Within r2SCAN meta-GGA, trigonal CsTa14Si14N35 (P-3, trigonal) is found to have an enthalpy of formation of -1.24 eV/atom.